CdHgS$_{2}$Te$_{4}$Zn$_{4}$ (C222) | LDA | K$_{0}$ 59 GPa
ordered Hf$_{0.5}$Zr$_{0.5}$Co$_{2}$ (F-43m) | HSE06 | average DOS within approximately ±0.2 eV of the Fermi level 0.723 states/eV per atom
Al$_{3}$As$_{6}$Ga$_{2}$In (P3m1), +4.5% biaxial strain in the (0001) plane, other dimensions held | PBEsol+D3(BJ) | strain energy per atom 46.45 meV atom⁻¹ | ⟨σ$_{∥}$⟩ (tension positive) 6.519 GPa
AuAlSiSe4 (I-4) | PET-OMat-S (machine-learned potential) | shear modulus (VRH average) 17.08 GPa | polycrystalline Young's modulus (Hill) 44.11 GPa | C$_{11}$ 48.72 GPa | C$_{12}$ 22.27 GPa | C$_{13}$ 31.41 GPa | C$_{33}$ 52.60 GPa
Ge3Si6C (Cm), +1.5% uniaxial strain along [001] | HISS | calculated energy gap 0.86 eV
Al$_{2}$GaN$_{4}$Y (Pmm2) | PET-OMat-S (machine-learned potential) | formation energy per atom -1.11 eV per atom
PtSSe (C2/m), +1.2% biaxial strain in the (100) plane | rev-vdW-DF2 | strain energy per atom 3.455 meV atom⁻¹ | ⟨σ$_{∥}$⟩ (tension positive) 2.129 GPa
RbHgBiBrCl5 (P1) | r2SCAN | average volume per atom 35.1 Å3/atom